1. reaction Ru(EtCp)(dmpd)* → Ru(CH3C(CH)CHC(CH2)CH3)(EtCp)* + H* on Ru(0001) precovered with 1.3 (EtCp) per nm², 1.59 nm² cell, dmpd: 2,4-dimethylpentadienyl: harmonic transition-state theory on r2SCAN+rVV10//rev-vdW-DF2 (remark: the same calculation in rev-vdW-DF2 missed its lab check on clean surfaces' barriers; the barrier may be too high, as the path starts above the reactants' lowest state; any barrier to entering the layer is left out; may be too fast, as any rise to the separated fragments isn't counted) log10 of the reaction probability per collision from the gas (300 °C, if the layer doesn't block it) 0.0
2. TiN(100) (clean surface), reaction [C4H9S]* + Ru(chd)(CO)3 → [C4H9S]Ru(chd)(CO)2* + CO (Ru(chd)(CO)3 = tricarbonyl(1,3-cyclohexadiene)ruthenium) at a full inhibitor layer of butanethiol (bound by BuSH → C4H9S* + ½ H2; 5.6 per nm²), less one molecule per cell,, 1.78 nm² cell, gas at 10 Pa: transition-state theory on rev-vdW-DF2//r2SCAN+rVV10 (remark: not checked against measurements; a higher saddle may lie on the way; an unconfirmed saddle; other bonds change too; the reference layer relaxed to a lower form; with estimated vibrations) log10 of the net rate per site in s⁻¹, ignoring competing reactions (150 °C) -32.4, log10 of the net rate per site in s⁻¹, ignoring competing reactions (250 °C) -26.7, log10 of the net rate per site in s⁻¹, ignoring competing reactions (350 °C) -22.9
3. Ce-substituted HfO2 (monoclinic, P21/c) with a Ce cation fraction of 6.25%, clamped to the polar phase's (001) plane at +1% biaxial strain, in its own lowest orientation, one quasi-random Hf30Ce2O64 cell: HSE06 on r2SCAN+rVV10 geometries (remark: not checked against measurements) calculated band gap (counting any defect levels) 4.09 eV
4. the product complex of the gas-phase reaction Ru(EtCp)(dmpd) + Si(NH2)4 → Ru(NHSi(NH2)3)(dmpd) + EtCpH, singlet; second reactant: a molecular model of an amino group; surface modeled: silicon nitride; EtCpH: 1-ethylcyclopentadiene, dmpd: 2,4-dimethylpentadienyl: ωB97X-D3(BJ) H-C distance (bond that the reaction forms) 1.10 Å, H-C Mayer bond order (bond that the reaction forms) 0.89
5. gaseous arsenic trichloride (AsCl3), As atom (bonded to 3 Cl), isolated molecule: HSE06 ΔSCF on r2SCAN+rVV10 geometries (remark: its lab check passed, but lacked some of these elements) core-level As 3d5/2 binding-energy shift (relative to As bonded to 3 H in gaseous AsH3) 2.66 eV
6. amorphous HfO2 surface with an OH density of 6.7 nm⁻², reaction O-H* + HfCp2Cl2 → O-Hf(C5H5)2Cl* + HCl (HfCp2Cl2 = dichlorobis(cyclopentadienyl)hafnium) at a full inhibitor layer of bis(dimethylamino)dimethylsilane (bound by SiMe2(NMe2)2 + H* → SiC4H12N* + C2H7N; 1.7 per nm²), less one molecule per cell,, 1.19 nm² cell, gas at 10 Pa: transition-state theory on optB88-vdW//r2SCAN+rVV10 (remark: not checked against measurements; from a constrained structure, not a true saddle; one patch of a glass that a learned potential made; with estimated vibrations) Arrhenius activation energy of the reaction from the adsorbed state (250 °C) 1.41 eV, log10 of the rate constant of the reaction from the adsorbed state in s⁻¹ (250 °C) -0.2, log10 of the reaction probability per collision (250 °C) -4.0
7. amorphous SiO2 with 4.1 OH per nm², C atom (in a molecule with no bond to the surface; bonded to 3 H and O; one of 3 alike) of intact adsorbed Si(nPr)(OMe)3, coverage 0.69 per nm²: r2SCAN on r2SCAN+rVV10 geometries (remark: one small patch, and a learned potential made the glass; the surface is metastable, as it has a lower form) Bader charge of C (ground state) 0.47 e, Bader charge of C (with the core hole, counting its charge) -0.60 e, adsorbate's gain of Bader electrons with the core hole (which overstates the charge transfer) 0.06, range of the initial-state C 1s shifts over the like atoms (highest less lowest) 0.23 eV
8. dissociative electron capture by gaseous Co(CO)2(NO)(NH3) to form the Co(CO)2(NH3)⁻ anion and neutral NO: B2GP-PLYP-D3(BJ)//ωB97X-D3(BJ) (remark: not checked against measurements; the double hybrid and the other functionals disagree) thermochemical threshold energy at 0 K -1.63 eV
9. pair of neutral Li and Sb atoms in vacuum, lowest electronic state found, the interaction energy over the bare nuclei's repulsion: scalar-relativistic r2SCAN (remark: not checked against measurements) screening function (0.8 Å apart) 0.0304, screening function (0.9 Å apart) 0.0217, screening function (1 Å apart) 0.0158, screening function (1.1 Å apart) 0.0117, screening function (1.2 Å apart) 0.00883, screening function (1.3 Å apart) 0.00676
10. Σ53 (6-41)[11-2] symmetric tilt grain boundary in CsCl-type RuAl: r2SCAN (remark: not checked against measurements) work of separation 3.58 J/m²
11. a free-standing (100) film of 6 cation layers cut from θ (C2/m) Al2O3, indexed on a 11.8 × 2.9 × 5.6 Å cell, 2×1 cell, with 2 H2O taken up on each face per 33 Å² cell: r2SCAN+rVV10 (remark: not checked against measurements; sensitive to the arrangement of H; the k-mesh can miss a band edge) ionisation energy (mean of both faces) 6.07 eV, electron affinity (mean of both faces) 1.19 eV, calculated band gap (counting any surface states) 4.88 eV
12. MgAuGa (space group P-62m, hexagonal), r2SCAN structure: r2SCAN + SOC + Boltzmann transport with a constant mean free path (remark: not checked against measurements) transverse orbital magnetoresistance Δρ/ρ (averaged over three axes, with field times mean free path at 100 T nm) 2.1 %, transverse orbital magnetoresistance Δρ/ρ (averaged over three axes, with field times mean free path at 1000 T nm) 46 %, longitudinal orbital magnetoresistance Δρ/ρ (averaged over three axes, with field times mean free path at 100 T nm) 0.95 %, longitudinal orbital magnetoresistance Δρ/ρ (averaged over three axes, with field times mean free path at 1000 T nm) 15 %